wurtzite-type Zn0.67Mg0.33O containing La at 12.5% of cation sites and charge-balancing cation vacancies at 6.25% of cation sites, fully relaxed, single Zn23Mg16La6O48 SQS; DFT-LDA (remark: not checked against measurements); longitudinal sound speed along c at open circuit: 5.93 km/s
(Zn, Ti)-codoped w-AlN with Zn on 16.7% and Ti on 16.7% of cation sites, (0001) film, -3% epitaxial strain, one Al32Zn8Ti8N48 SQS supercell; r2SCAN meta-GGA (remark: not checked against measurements); longitudinal sound speed along c at open circuit: 9.83 km/s
wurtzite AlN with Si on 2.08% of the cation sites and C on 2.08% of the anion sites, stress-free, one quasi-random Al47SiCN47 cell; r2SCAN+rVV10; longitudinal sound speed along c at open circuit: 11.22 km/s
hexagonal wurtzite AlN containing scandium on 16.7% of cation sites, arranged as whole columns along [0001], unstrained Al40Sc8N48 supercell; DFT-LDA; longitudinal sound speed along c at open circuit: 9.84 km/s
(Zn, Si)-codoped w-GaN with Zn on 16.7% and Si on 16.7% of cation sites, (0001) film, -2% epitaxial strain, one Ga32Zn8Si8N48 SQS supercell; DFT (PBEsol) (remark: not checked against measurements); longitudinal sound speed along c at open circuit: 8.43 km/s
(B, La)-codoped w-AlN with B on 12.5% and La on 12.5% of cation sites, fully relaxed, single Al36B6La6N48 SQS; DFT (PBEsol); longitudinal sound speed along c at open circuit: 8.59 km/s
wurtzite-structure AlN with 8.33% of its cation sites occupied by Sc, fully relaxed, single Al44Sc4N48 SQS; HSE06 hybrid DFT; longitudinal sound speed along c at open circuit: 10.47 km/s
wurtzite GaN with Ca on 16.7% of the cation sites and Nb on 8.33% of the cation sites, stress-free, one quasi-random Ga36Ca8Nb4N48 cell; DFT-LDA (remark: not checked against measurements); longitudinal sound speed along c at open circuit: 6.89 km/s
(Ca, Zr)-codoped w-AlN with Ca on 25% and Zr on 25% of cation sites, fully relaxed, single Al24Ca12Zr12N48 SQS; HSE06 hybrid DFT; longitudinal sound speed along c at open circuit: 7.17 km/s
wurtzite ZnO with Mg on 50% of the cation sites, with the dopants confined to every second basal plane, stress-free, Zn24Mg24O48 cell; DFT-LDA (remark: not checked against measurements); longitudinal sound speed along c at open circuit: 7.03 km/s
(Li, P)-codoped w-AlN with Li on 4.17% and P on 4.17% of cation sites, fully relaxed, single Al44Li2P2N48 SQS; r2SCAN+rVV10; longitudinal sound speed along c at open circuit: 10.96 km/s
(Zn, Hf)-codoped w-AlN with Zn on 8.33% and Hf on 8.33% of cation sites, (0001) film, 0% epitaxial strain, one Al40Zn4Hf4N48 SQS supercell; r2SCAN+rVV10 (remark: not checked against measurements); longitudinal sound speed along c at open circuit: 9.02 km/s
wurtzite Al0.67Sc0.33N with Ca on 2.08% of the cation sites and O on 2.08% of the anion sites, fully relaxed, single Al31Sc16CaN47O SQS; r2SCAN+rVV10; longitudinal sound speed along c at open circuit: 8.71 km/s
wurtzite GaN with Gd on 33.3% of the cation sites, (0001) film at 0% biaxial strain, one quasi-random Ga32Gd16N48 cell; r2SCAN+rVV10 (remark: not checked against measurements); longitudinal sound speed along c at open circuit: 5.90 km/s
wurtzite-structure AlN with 16.7% of its cation sites occupied by B, fully relaxed, single Al40B8N48 SQS; r2SCAN meta-GGA; longitudinal sound speed along c at open circuit: 11.19 km/s
wurtzite-structure AlN with 8.33% of its cation sites occupied by La, (0001) film, -3% epitaxial strain, one Al44La4N48 SQS supercell; DFT-LDA (remark: not checked against measurements); longitudinal sound speed along c at open circuit: 10.05 km/s